Computed values

[WC] HfNbTe4, sheet: work function φ = 4.63 eV
[r2SCAN] NbSe2, two-dimensional (2D) nanosheet: work function φ = 5.72 eV
[PBE] LaTe3, two-dimensional (2D) nanosheet, ε_biax = -0.5% in plane: work function φ = 5.04 eV
[LDA] Co2AsI, sheet, on the lattice of Fe2AsI (remark: doubtful): work function φ = 4.94 eV
[rSCAN] SnReS4, sheet: work function φ = 5.73 eV
[rev-vdW-DF2] ReMoS2Se2, two-dimensional (2D) nanosheet, ε_biax = +1.5% in plane (remark: doubtful): work function φ = 4.28 eV
[PBEsol] AlSb, sheet, +1.5% uniaxial strain in its plane, at right angles to a shortest lattice vector: work function φ = 4.25 eV
[PBE] NbMoTe4, two-dimensional (2D) nanosheet: work function φ = 4.83 eV
[PBEsol] Sb, two-dimensional (2D) nanosheet, ε_biax = +2% in plane (remark: doubtful): work function φ = 3.97 eV
[r2SCAN+rVV10] NbWS2Se2, two-dimensional (2D) nanosheet (remark: doubtful): work function φ = 5.94 eV
[r2SCAN] ZrSnTe4, two-dimensional (2D) nanosheet: work function φ = 5.38 eV
[BLYP] MoSnS4, two-dimensional (2D) nanosheet: work function φ = 5.56 eV